Computed values

We ran PBEsol ΔSCF on r2SCAN+rVV10 geometries on a Zr atom (in a molecule with no bond to the surface; bonded to 4 N) of intact adsorbed Zr(NEtMe)4 on amorphous SiO2 with 4.1 OH per nm² (coverage 0.69 per nm²) (remark: not checked against measurements; one small patch, and a learned potential made the glass; the surface is metastable, as it has a lower form; at best metastable, as a reacted form is lower; less sure for a transition metal in a compound) and found that its core-level Zr 3d5/2 binding-energy shift (relative to Zr bonded to 4 N in gaseous Zr(NEtMe)4) is 0.82 eV.
When an In atom (bonded to 6 O; 2.97 Å from the defect) at interstitial H (charge -1; as H on metal; nearest metals Ga at 1.6 Å, Zn at 1.8 Å, Ga at 2.9 Å, In at 3.0 Å and Ga at 3.2 Å) in InGaZnO₄ in the amorphous state is calculated with LAK on r2SCAN geometries (remark: such values missed their lab check, which had only other elements; a learned potential made the glass; usually not the lowest form at this charge), the ¹¹⁵In quadrupolar coupling constant C_Q is 103 MHz.
When F on the O site (F(O)) in ferroelectric orthorhombic hafnium oxide (charge 0, spin 1/2, on the O site with 3 Hf at a mean 2.10 Å, about C1 symmetry, nucleus: O with 3 Hf at 2.03 to 2.17 Å, 2.17 Å from the atom with the most spin) is calculated with hybrid DFT (HSE06) (remark: this charge is never the stable one; the electron may be partly the host's own), the atomic p spin population ρ_p (PAW sphere) is 0.021 electrons.
We ran harmonic transition-state theory on r2SCAN+rVV10//rev-vdW-DF2 on breakdown of CH₃CH already adsorbed on molybdenum (111) into CH₃* and CH* (remark: the same calculation in rev-vdW-DF2 missed its lab check on barriers) and found that its log10 of the rate constant of the forward reaction in s⁻¹ at 200 °C is 4.8, its log10 of the rate constant of the forward reaction in s⁻¹ at 300 °C is 6.1, its log10 of the rate constant of the forward reaction in s⁻¹ at 400 °C is 7.1 and its log10 of the reverse rate coefficient in s⁻¹ per surface site at 300 °C, for unit coverages of the reacting species is -0.4.